{"formula": "ZnNa2Si3O8", "sg": "P21, #4", "xc": "HSE06, without spin-orbit coupling", "calculated absorber energy bandgap (E_g) in the photodiode [eV]": 5.86}
{"formula": "Ba3OTe2", "sg": "P4/nmm, #129", "case": "wavelength: 248, thickness: 2000, diameter: 80, bias: 5, gap: HSE06, bands: semilocal", "xc": "HSE06, with r2SCAN's spin-orbit correction", "calculated absorber energy bandgap (E_g) in the photodiode [eV]": 1.21}
{"formula": "InBi3Se6", "sg": "P21/m, #11", "xc": "HSE06, with r2SCAN's spin-orbit correction", "calculated absorber energy bandgap (E_g) in the photodiode [eV]": 0.81}
{"formula": "cubic BaSnO3", "sg": "Pm-3m", "xc": "HSE06, with r2SCAN's spin-orbit correction", "calculated absorber energy bandgap (E_g) in the photodiode [eV]": 2.51}
{"formula": "Bi2O3", "sg": "P-421c, #114", "xc": "HSE06, with r2SCAN's spin-orbit correction", "calculated absorber energy bandgap (E_g) in the photodiode [eV]": 2.51}
{"formula": "LuAl3C3", "sg": "P63/mmc", "case": "wavelength: 670, thickness: 2500, diameter: 30, bias: 5, gap: HSE06, bands: semilocal, permittivity: 25", "xc": "HSE06, with r2SCAN's spin-orbit correction", "remark": "with an input set by hand", "calculated absorber energy bandgap (E_g) in the photodiode [eV]": 0.69}
{"formula": "beta-Ge3N4", "sg": "P63/m, #176", "xc": "HSE06, with r2SCAN's spin-orbit correction", "calculated absorber energy bandgap (E_g) in the photodiode [eV]": 3.74}
{"formula": "AsTeS2", "sg": "P1, #1", "xc": "HSE06, with r2SCAN's spin-orbit correction", "calculated absorber energy bandgap (E_g) in the photodiode [eV]": 1.48}